Calculated properties

When P substituting for B in LaNi4B (space group P-31m) (1 in 6) is calculated with DFT-LDA, the electronic DOS in a window of about ±0.4 eV centered on the Fermi energy is 0.589 states/eV per atom.
We ran evGW0@r2SCAN on alpha-CaF₂ and found that its theoretical largest energy gap near the Fermi level is 11.09 eV and its theoretical HOMO-LUMO gap is 11.09 eV. Measurements on it find a band gap of 12.0 eV (fluorite).
When Ta3Ti2V2C7 (space group R-3m) is calculated with PET-OMAD-S (machine-learned potential), the Voigt–Reuss–Hill shear modulus is 171.5 GPa, the polycrystalline Young's modulus (Hill) is 427.2 GPa, the elastic stiffness c11 is 502.3 GPa, the elastic stiffness c12 is 157.4 GPa, the elastic stiffness c13 is 185.6 GPa and the elastic stiffness c33 is 459.2 GPa.
We ran HSE on Rb2PdSe2 (space group Immm) and found that its volume is 29.8 A^3/atom.